Simulation summary

According to DFT-r2SCAN, an O atom (bonded to 2 In and 1 Ga; 3.84 Å from the defect) at interstitial H (charge -1; as H on metal; nearest metals Ga at 1.6 Å, Zn at 3.0 Å, In at 3.0 Å, Zn at 3.1 Å and Ga at 3.2 Å) in amorphous InGaZnO4 (cooled at 270 K/ps) (remark: such values missed their lab check; a learned potential made the glass; usually not the lowest form at this charge; includes a lasting rearrangement of the glass) has a quadrupole coupling C_Q of ¹⁷O of 6.09 MHz and a field-gradient asymmetry η of 0.27.
According to PBE0-D3(BJ)//ωB97X-D3(BJ), the gas-phase dissociative electron attachment e⁻ + ZnCl(iPr-amd) → ZnCl⁻ + iPr-amd (iPr-amd: N,N'-diisopropylacetamidinato) (remark: not checked against measurements) has a thermochemical threshold energy at 0 K of 1.62 eV.